Computed values

According to r2SCAN+rVV10, H6LiNa2Rh (space group P-3m1) has a cell volume per atom of 11 A^3/atom.